Computed values

Crystal	Case	Method	Remark	Result
α-cristobalite SiO2(101) with 2.4 OSiMe3 and 2.4 OH per nm²	Mo atom (bonded to 5 Cl, and to O of the surface) of intact adsorbed MoCl5, coverage 0.61 per nm²	PBEsol ΔSCF on r²SCAN+rVV10 geometries	its lab check passed, but had no case like this; one of several forms of this termination; its calibration, in a metal, may not carry over; less sure, as electrons probably drifted into a level that the hole pulls down; about the mean of a spin-split line; functionals disagree widely; less sure for a transition metal in a compound	Mo 3d5/2 binding energy (referenced to the vacuum level of the adsorbate-free surface, calibrated to one measured line) 236.74 eV
clean (110) surface of molybdenum	surface Mo atom (bonded to H and 10 Mo; level with the adsorbate-free surface's top heavy atom; one of 2 alike) beside reacted SiH3Cl (split into SiH2 (on Mo), H (on Mo) and Cl (on Mo)), surface coverage 0.89 nm⁻²	r²SCAN ΔSCF on r²SCAN+rVV10 geometries	its lab check passed, but had no case like this; other products may be lower	BE(Mo 3d5/2) relative to the Fermi edge with single-line experimental calibration 227.75 eV; Mo 3d5/2 core-level shift with respect to the substrate line -0.15 eV; initial-state contribution to the Mo 3d5/2 core-level shift relative to the substrate peak -0.06 eV; Mo 3d5/2 final-state shift vs. the substrate line -0.09 eV